First-principles data

HISS+SOC predicts that ZrNb3C4 (space group Pm-3m) has a calculated band gap E_g of 0.00 eV. PBEsol predicts that VW3CN3 (space group Pmm2) has a heat of formation of -0.61 eV atom⁻¹. WC predicts that AgAlGeSeS3 (space group P1) has an atomic volume of 22.3 Å³/atom. RPA@r2SCAN gives Sc2RhSn (space group P4/mmm) (remark: doubtful: it includes the strain energy of another functional's geometry) a heat of formation of -0.77 eV atom⁻¹. r²SCAN gives LaAg2GeSi (space group I4mm) (+1.2% biaxial strain in the (001) plane) a cell length a of 4.388 angstrom, a c-axis length of 10.70 angstrom, a density ρ of 7.340 g/cm³, a mean nearest-neighbour distance of 2.657 angstrom, a minimum first-shell coordination distance d_min of Ge of 2.393 angstrom and a distance from Ge to its farthest first-shell neighbor of 2.697 angstrom. r2SCAN+D3(BJ) gives W2S3Te (space group P3m1) (-2% uniaxial strain along [11-20]) (remark: without LO-TO splitting) a highest optical phonon frequency at Γ of 432 cm-1. HSE06+D3(BJ) predicts that HfVS4 (space group P2/m) has a net spin moment of 0.17 μB per atom. HSE06 gives pyrite-type GeN2 (P = 20 GPa) a calculated smallest direct gap of 5.257 eV.